[MACE-MPA-0+D3(BJ) (machine-learned potential)] monoclinic InGa5Te4S2 in Cm: cell volume per atom = 28 A^3/atom
[DFT (PBEsol)] orthorhombic Pt5In3 in Pbam: cell volume per atom = 17 A^3/atom
[DFT (PBEsol)] monoclinic Pd4Au3Sn2 in C2/m: cell volume per atom = 17 A^3/atom
[DFT (PBEsol)] monoclinic Li4SO3H4 in Pm: cell volume per atom = 9 A^3/atom
[DFT (r2SCAN)] tetragonal RbNa2NiO2 in I4/mmm: cell volume per atom = 17 A^3/atom
[DFT (r2SCAN)] orthorhombic Cr2Co2NiPt3 in Fmmm (remark: doubtful: the cell isn't fully relaxed): cell volume per atom = 13 A^3/atom
[MS-B86bl] orthorhombic MgOsO4 in Cmmm: cell volume per atom = 11 A^3/atom
[DFT (PBEsol)] monoclinic Ca5MgTe6 in C2/m: cell volume per atom = 30 A^3/atom